compound  symmetry  system  functional  remark  result
wurtzite MgO  P63mc  +2.4% uniaxial strain along [0001], other dimensions held  r2SCAN  -  strain energy per atom 2.727 meV per atom; applied uniaxial stress (σ > 0 for tension) 3.193 GPa
LaAlH6  No. 166  under biaxial strain of -0.5% in the (0001) plane  PBEsol  -  strain energy per atom 0.323 meV per atom; average of the two in-plane principal stresses (tension taken as positive) -0.864 GPa
Ti3Mo3Co7  No. 160  under biaxial strain of -1.5% in the (11-20) plane  MACE-MPA-0 (machine-learned potential)  -  strain energy per atom 5.181 meV per atom; average of the two in-plane principal stresses (tension taken as positive) -4.407 GPa
SnSi9  No. 119  [001] axis strained by +1%, remaining dimensions unchanged  PBEsol  -  strain energy per atom 0.928 meV per atom; applied uniaxial stress (σ > 0 for tension) 1.405 GPa
α-nickel monosulfide  -  strained +3.6% in shear between [11-20] and [1-100]  CHGNet 0.3.0 (machine-learned potential)  -  strain energy per atom -1.284 meV per atom; shear stress -0.353 GPa
Cd2AsCl  No. 156  under biaxial strain of +2.4% in the (0001) plane  PW91  -  strain energy per atom 7.425 meV per atom; average of the two in-plane principal stresses (tension taken as positive) 1.654 GPa
Ca2OsH6  No. 225  under biaxial strain of +2% in the (110) plane  PBEsol  -  strain energy per atom 2.509 meV per atom; average of the two in-plane principal stresses (tension taken as positive) 2.544 GPa
Mg3MnO4  No. 221  (001) plane strained biaxially by +2%, remaining dimensions unchanged  rigid-ion Morse (force field)  -  strain energy per atom 8.429 meV per atom; average of the two in-plane principal stresses (tension taken as positive) 6.428 GPa
K2TaNbO6  P4/mmm  +1.5% uniaxial strain along [100]  PET-OMat-S (machine-learned potential)  -  strain energy per atom 3.105 meV per atom; applied uniaxial stress (σ > 0 for tension) 4.998 GPa
TiGeSiO6  No. 3  -2% uniaxial deformation along [010]  PET-OMAD-S (machine-learned potential)  -  strain energy per atom 1.137 meV per atom; applied uniaxial stress (σ > 0 for tension) -1.075 GPa
BaSrTi2O6 (BST 50/50)  No. 123  [001] axis strained by +1.5%, remaining dimensions unchanged  rigid-ion Morse (force field)  -  strain energy per atom 1.957 meV per atom; applied uniaxial stress (σ > 0 for tension) 3.286 GPa
CsRbFe4As4  No. 65  under biaxial strain of -1.2% in the (100) plane  LDA  doubtful: it includes the strain energy of another functional's geometry  strain energy per atom -8.230 meV per atom
pre-perovskite lead titanium oxide  No. 87  under biaxial strain of -3% in the (001) plane  PBE  -  strain energy per atom 8.022 meV per atom; average of the two in-plane principal stresses (tension taken as positive) -2.672 GPa
ZrSiC2  R3m  +2.25% uniaxial strain along [0001], other dimensions held  LDA  -  strain energy per atom 7.504 meV per atom; applied uniaxial stress (σ > 0 for tension) 8.186 GPa
Ta2NbMo2C5  No. 139  under biaxial strain of -1% in the (001) plane  PET-OMat-S (machine-learned potential)  -  strain energy per atom 4.970 meV per atom; average of the two in-plane principal stresses (tension taken as positive) -7.509 GPa
ZrNbCN  No. 123  (001) plane strained biaxially by +3.6%, remaining dimensions unchanged  PET-OMat-S (machine-learned potential)  -  strain energy per atom 57.73 meV per atom; average of the two in-plane principal stresses (tension taken as positive) 19.66 GPa
Ta2O5 (tantalum(V) oxide)  No. 25  under biaxial strain of +2% in the (001) plane  PBE  -  strain energy per atom 11.29 meV per atom; average of the two in-plane principal stresses (tension taken as positive) 7.621 GPa
InGaAsSb  P3m1  -3.6% biaxial strain in the (0001) plane, other dimensions held  MACE-MPA-0 (machine-learned potential)  -  strain energy per atom 27.37 meV per atom; average of the two in-plane principal stresses (tension taken as positive) -4.289 GPa
ReMoO6  No. 25  -3% uniaxial deformation along [010]  MACE-MPA-0 (machine-learned potential)  -  strain energy per atom 14.89 meV per atom; applied uniaxial stress (σ > 0 for tension) -10.45 GPa
Mo2Se3Te  No. 156  under biaxial strain of -0.75% in the (0001) plane  PET-OMat-S+D3(BJ) (machine-learned potential)  -  strain energy per atom 1.465 meV per atom; average of the two in-plane principal stresses (tension taken as positive) -1.528 GPa
MgCuZn4O6  No. 156  under biaxial strain of +3% in the (0001) plane  MACE-MPA-0 (machine-learned potential)  -  strain energy per atom 12.80 meV per atom; average of the two in-plane principal stresses (tension taken as positive) 5.317 GPa
Ga2SeS  No. 160  strained +1.12% in shear between [1-100] and [0001]  PET-OMat-S+D3(BJ) (machine-learned potential)  -  strain energy per atom 0.069 meV per atom; shear stress 0.099 GPa
β-Ge3N4  P63/m  +1.5% biaxial strain in the (0001) plane  PET-MAD-S 1.6 (machine-learned potential)  -  strain energy per atom 6.991 meV per atom; average of the two in-plane principal stresses (tension taken as positive) 5.960 GPa
Si3Ge2Sn  No. 156  +0.5% uniaxial deformation along [0001]  GFN1-xTB (tight binding)  -  strain energy per atom 0.232 meV per atom; applied uniaxial stress (σ > 0 for tension) 0.599 GPa
GaAlO3  No. 8  (001) plane strained biaxially by +2%, remaining dimensions unchanged  PBEsol  -  strain energy per atom 9.625 meV per atom; average of the two in-plane principal stresses (tension taken as positive) 7.884 GPa
chalcopyrite magnesium silicon diphosphide  -  +0.8% uniaxial deformation along [001]  MACE-MPA-0 (machine-learned potential)  -  strain energy per atom 0.158 meV per atom; applied uniaxial stress (σ > 0 for tension) 0.307 GPa
HfZr3CN3  No. 38  -2.4% uniaxial deformation along [001]  PET-OMat-S (machine-learned potential)  -  strain energy per atom 10.61 meV per atom; applied uniaxial stress (σ > 0 for tension) -12.13 GPa
Ti2TaNbRu4  No. 123  under biaxial strain of +0.8% in the (001) plane  PET-MAD-S 1.6 (machine-learned potential)  -  strain energy per atom 1.565 meV per atom; average of the two in-plane principal stresses (tension taken as positive) 2.080 GPa
hexagonal cadmium(II) telluride  No. 186  [1-100] axis strained by +1.5%, remaining dimensions unchanged  PBE  -  strain energy per atom 1.411 meV per atom; applied uniaxial stress (σ > 0 for tension) 0.819 GPa
La3Sc  No. 44  +1.2% uniaxial deformation along [010]  MACE-MPA-0 (machine-learned potential)  -  strain energy per atom 0.854 meV per atom; applied uniaxial stress (σ > 0 for tension) 0.659 GPa
GeS2  -  sheet, +1.6% biaxial strain in its plane  SevenNet-l3i5 (machine-learned potential)  -  strain energy per atom 3.624 meV per atom; mean in-plane stress (σ_xx + σ_yy)/2 (negative in compression) 0.861 N/m
Zr3Ge3N8  No. 146  under biaxial strain of -1% in the (0001) plane  r2SCAN  -  strain energy per atom 2.017 meV per atom; average of the two in-plane principal stresses (tension taken as positive) -2.246 GPa